Calculations on an O atom (bonded to 2 In and 2 Zn at 2.00 to 2.15 Å) in reduced-density amorphous InGaZnO4 (ρ = 4.75 g cm⁻³) (defect-free, quenched sample 6) with LAK on r²SCAN geometries (remark: such values missed their lab check; a learned potential made the glass) yield a C_Q(¹⁷O) of -2.67 MHz.